Computed values

Task: estimate the revPBE result for Fe6CoPt (P4/mmm, #123).
Answer: magnetic moment 2.3 Bohr magnetons per atom

Task: estimate the r²SCAN+rVV10 result for W2MoReSe8 (P3m1).
Answer: magnetic moment 0.1 Bohr magnetons per atom

Q: What does DFT-PBEsol give for MnCoNi2 (Pmmm, #47) (-0.5% [001] uniaxial strain)?
A: The magnetic moment is 0.0 Bohr magnetons per atom.

Q: What does DFT-PBE give for Ba3V2O7 (I4/mmm) (on the lattice of Ba3Zr2O7)?
A: The magnetic moment is 0.2 Bohr magnetons per atom.

Q: What does DFT (r2SCAN) give for LiMnF3 (P2_13, #198) (remark: not the ground state)?
A: The magnetic moment is 1.0 Bohr magnetons per atom.

Q: What does DFT-PBE give for bismuth nickel oxide (BiNiO3) (R3c, #161) (FM state) (remark: doubtful)?
A: The magnetic moment is 0.1 Bohr magnetons per atom.

Q: What does PBE+U give for Gd2RuAl (P6_3cm, #185)?
A: The magnetic moment is 3.7 Bohr magnetons per atom.

Q: What does DFT-PBEsol give for Co3AgCuIn (P3m1)?
A: The magnetic moment is 0.6 Bohr magnetons per atom.